First-principles data

α-quartz-type gallium arsenate by r2SCAN+rVV10 → electrons' distance to the next band at their edge 1.94 eV, holes' least distance to the next band, among the states near their edge 0.00 eV, hole mass in the lightest direction 9.98 mₑ, hole mass in the heaviest direction 14.66 mₑ, distance from the holes' edge to the other spin's 0.00 eV, holes' distance to the next band at their edge 0.02 eV